Sr4LaBiTe4 in I4/m; HSE06 hybrid DFT; calculated VBM–CBM gap: 1.21 eV
monoclinic Ta₅Nb₂Te in P2₁/c, No. 14; r2SCAN meta-GGA; calculated VBM–CBM gap: 0.00 eV
monoclinic KLi₂AgP₂O₇ in C2/c, No. 15; HSE06 hybrid DFT; calculated VBM–CBM gap: 5.04 eV
triclinic ZnPSe₂S in P-1, No. 2; HSE06 hybrid DFT; calculated VBM–CBM gap: 3.29 eV
AgAuSc2O4 in P-6m2; HSE06 hybrid DFT; calculated VBM–CBM gap: 2.67 eV
monoclinic Mn₂Pt₂Cu₃ in C2/m, No. 12; r2SCAN meta-GGA; calculated VBM–CBM gap: 0.00 eV
rhombohedral GaGeTe in R-3m, No. 166; HSE06 hybrid DFT; calculated VBM–CBM gap: 0.90 eV
monoclinic Be₂GeSiAs₄ in P2₁, No. 4; HSE06 hybrid DFT; calculated VBM–CBM gap: 1.30 eV